Computed values

compound & space group & case & theory & basal-plane resistivity due to electron-phonon scattering at 300 K [μΩ·cm] & phonon-limited electrical resistivity ρc at 300 K [μΩ·cm] & electron-phonon coupling strength λ & electronic mean free path ℓ at 300 K [nm] \\
\hline
BaGaSi & P-6m2 & on the lattice of BaCuSi & DFT-r2SCAN & 56.80 & 258.3 & 0.855 & 2.952 \\
TaRh4Al5 & P4/mmm, no. 123 & lattice fixed to that of TaNi4Al5 & DFT-r2SCAN & 8.579 & 11.45 & 0.176 & 26.07 \\
RhAl7 & P4/mmm, no. 123 & - & DFT-r2SCAN & 5.887 & 10.72 & 0.372 & 13.63 \\
TiRh4Zn2Mg & P4/mmm, no. 123 & lattice fixed to that of TiRh4Zn2Al & DFT-PBEsol & 9.116 & 9.166 & 0.185 & 15.20 \\